Calculated properties

Compound	Symmetry	Case	Functional	Remark	Result
wurtzite CoO(0001) with 5.7 bridging OH per nm² (a model of native cobalt oxide)	-	HfCl4 adsorbed on a full inhibitor layer of acetylacetone (enol) (bound by Hacac + OH* → C5H7O2* + H2O; 2.8 per nm²), 10 Pa gas pressure, 1.40 nm² cell	transition-state theory on optB88-vdW//r²SCAN+rVV10	not checked against measurements; this method nearly closes the oxide's gap; with estimated vibrations	log10 of the equilibrium fractional coverage by the intact molecule at 250 °C, ignoring reactions 0.0
aqueous-phase peracetic acid oxidation of the Ge-Si bond in a Ge(GeH3)(SiH3)(OH)-SiH3 cluster representing SiGe	-	3 additional explicit water molecules, 1 M etchant, stepwise oxidation	B3LYP-D4/C-PCM	this method missed its lab check; ωB97M-V's barriers for Ge and SiGe are far above those from measured etch rates	Gibbs free energy rise ΔG (25 °C, between the two barrier-defining points of ωB97M-V) 75.9 kJ mol⁻¹
amorphous InGaZnO4 with a low mass density of 5.53 g cm⁻³	-	Zn atom (bonded to 4 O; 3.76 Å from the defect) at an O vacancy holding one H (charge +1; as H on metal; the missing O was bonded to 1 Ga and 3 Zn; nearest metals Ga at 1.9 Å, Zn at 2.1 Å, Zn at 2.7 Å, Zn at 3.3 Å and Zn at 3.4 Å)	r2SCAN	such values missed their lab check; a learned potential made the glass; the sign means little, as η is near 1	⁶⁷Zn NMR quadrupolar coupling parameter C_Q 26.2 MHz; asymmetry parameter η of the electric field gradient tensor 0.93
bare Co(0001)	-	reaction Hf(NMe2)4 → C8H23HfN4* + H* (by C-H scission; Hf(NMe2)4 = tetrakis(dimethylamido)hafnium) at a full inhibitor layer of acetic acid (bound by AcOH → C2H3O2* + ½ H2; 6.8 per nm²), less one molecule per cell,, 1.47 nm² cell	r²SCAN+rVV10	not checked against measurements; a product has no bond to the surface, and might desorb	ΔE, separated reactants → adsorbed products 0.33 eV
Si3Ge (P-4m2) with a substitutional In concentration of 2.5×10²⁰/cm³ (2.08% of Ge lattice sites)	-	ordered alloy phase, periodic dopants in the neutral charge state, undoped r2SCAN lattice vectors, spin-orbit effects omitted	LAK on r²SCAN geometries	not checked against measurements	number of delocalised holes introduced per dopant 1
polar orthorhombic (Pca2_1) ZrO2, V on 12.5% of cation sites, compensating cation vacancies on 3.12% of cation sites	-	no applied stress, one SQS realization with cell contents Zr27V4O64	r²SCAN+rVV10	not checked against measurements	a-axis length 5.313 Å; b 5.017 Å; c lattice parameter 5.080 Å
hydroxylated monoclinic HfO2(-111), with 2.3 terminal OH and 2.3 bridging OH per nm²	-	band of the O-H stretch of hydrogen-bonded OH bonded to two Hf (the higher in wavenumber of 2 such; one mode per cell) at the reacting site after the step O-H* + WF6 → O-WF5* + HF, 1.3 nm² cell	PBEsol	not checked against measurements; the product may have lower forms	IR intensity per cell with the field normal to the surface 97 km/mol
the reaction MoO2(acac)2* + O* → MoO2(CH3C(O)CC(CH3)O)(acac)* + OH* on Mo(110)	-	acac: acetylacetonate	harmonic transition-state theory on RPBE//rev-vdW-DF2	-	200 °C forward rate constant per site at unit coverages, log10(k/s⁻¹) 0.3; 300 °C forward rate constant per site at unit coverages, log10(k/s⁻¹) 2.4; 400 °C forward rate constant per site at unit coverages, log10(k/s⁻¹) 4.0
180° polarization domain wall on (10-10) in wurtzite-structure InN	-	IDB* model of the zigzag inversion domain boundary, ε_11 = ε_22 = -2% (3 = polar axis)	r²SCAN+rVV10	one structure has almost no gap	mean In bond length in the bulk-like region of a domain 2.141 Å; mean In bond length at the domain wall 2.134 Å; average In bond length in the activated state for wall propagation 2.119 Å
P21/c ZrO2 with 12.5% of the cations replaced by Gd and 12.5% by Ta	-	no applied stress, one SQS realization with cell contents Zr24Gd4Ta4O64	PBEsol	-	direction-averaged clamped-strain static permittivity 21.6; lowest principal clamped static permittivity ε^S 17.2; intermediate principal static dielectric constant at constant strain 22.6; highest principal static k value at fixed strain 24.9
aqueous cleavage of the Si-As bond of Si(OH)3-AsH2 (a cluster model of arsenic-doped silicon) by HF2⁻	-	3 extra explicit H2O, [etchant] = 1 M, associative pathway	r²SCAN-D4/SMD//B3LYP-D4	this method missed its lab check	Gibbs energy of activation at 25 °C taken as the largest increase from the reactants or any preceding minimum 60.0 kJ mol⁻¹; log10 of the Eyring rate constant per bond (s⁻¹) at 25 °C and 1 M etchant 2.3
hexagonal Ru (elemental ruthenium)	P63/mmc, #194	cleavage along a (0001) plane doped with Be at Ru sites, 3.95 Be atoms/nm² (1 per 4 primitive surface cells), charge-neutral supercell, cleaved between atomic layers 2.13 Å apart, Be on the relaxed cleavage surface	r2SCAN	-	q_Bader(Be) 1.30 e; closest Be-Ru contact 2.486 Å; vertical position of Be with respect to the outermost host atom (positive outward) -0.11 Å
gas-phase dissociation AlCl(NEt2) → Al(NEt2) + Cl	-	-	ωB97M-V//ωB97X-D3(BJ)	not checked against measurements	bond dissociation energy at 0 K 3.21 eV
cubic IrAl	Pm-3m, #221	freestanding 0.44-nm-diameter nanowire oriented along the [111] direction, 6-atom Al3Ir3 repeat unit	PBEsol on rescaled r²SCAN geometries	-	DOS at E_F 1.16 states/(eV atom)
OH-terminated α-cristobalite SiO2(101) bearing 4.9 single Si–OH groups per square nanometer	-	C atom (in C12H34N4Zr; bonded to 3 H and N; C-N 1.45 Å) of reacted Zr(NEtMe)4 (turned into C12H34N4Zr (with H2 from the slab, on O)), adsorbed at a surface density of 0.61 × 10¹⁴ per cm²	r²SCAN ΔSCF on r²SCAN+rVV10 geometries	not checked against measurements; other products may be lower	shift in carbon 1s binding energy from that of carbon bonded to 3 H and N in gaseous tetrakis(ethylmethylamino)zirconium 1.21 eV; initial-state part of the C 1s shift (relative to C bonded to 3 H and N in gaseous Zr(NEtMe)4) 1.68 eV; final-state (screening) part of the C 1s shift (relative to C bonded to 3 H and N in gaseous Zr(NEtMe)4) -0.47 eV
the gas-phase dissociation SbH2(NMe2)⁻ → SbH(NMe2)⁻ + H	-	-	ωB97M-V//ωB97X-D3(BJ)	not checked against measurements; the ion is at best metastable	dissociation energy at 0 K 1.26 eV